- monoclinic HfO2(001) film with Ti3AlC(001) top and bottom electrodes, Ti atom (bonded to 2 C at 2.02 Å, 1 F at 2.14 Å and 2 Al at 2.77 to 2.88 Å; bonded to the added F; 2.1 Å into the electrode from the electrode's other outer plane) at interstitial F (4.1 Å into the electrode from the electrode's outer plane) in a stack: r2SCAN ΔSCF (remark: atoms' shifts narrowly missed their lab check; one small model of the interface; the stack's own moments are left out) core-level Ti 2p binding-energy shift (relative to the same atom without the defect) 0.24 eV
- monoclinic O2Zr (P21/c), N–Ti complex (N(O)–Ti(Zr)), charge +3, on the O site with 3 Zr at 2.05 to 2.16 Å, atom: Ti with 6 O at 1.91 to 2.54 Å and 1 N at 1.99 Å, part of the defect: HSE06 ΔSCF on r2SCAN geometries (remark: such values missed their lab check, which had only other elements) core-level Ti 2p binding-energy shift (relative to Ti on Zr's site at charge 0) -0.08 eV